gas-phase reaction WCl(OH)5 → WCl(OH)4 + OH; PBE0-D3(BJ) (remark: not checked against measurements); bond dissociation enthalpy at 298 K: 302.4 kJ/mol; reaction entropy at 298 K and 1 bar: 159 J/(mol K)
amorphous InGaZnO4 of low density (5.53 g/cm³), Ga atom (bonded to 4 O; 3.53 Å from the defect) at an O vacancy holding one H (charge -1; as H on metal; the missing O was bonded to 1 In and 2 Ga; nearest metals Ga at 1.6 Å, In at 2.3 Å, Ga at 2.6 Å, Zn at 3.5 Å and Ga at 3.5 Å); r²SCAN (remark: not checked against measurements; a learned potential made the glass; metals trap two of the electrons, and in HSE06 such forms are almost never as stable as charge +1; includes a lasting rearrangement of the glass; without the cell's charged background, about 0.2 eV higher per unit of positive charge; with the core hole its sign may differ); initial-state Ga 1s binding-energy shift (relative to its element's mean in the defect-free film): -0.27 eV; initial-state Ga 1s binding-energy shift (relative to the same atom without the defect): 0.03 eV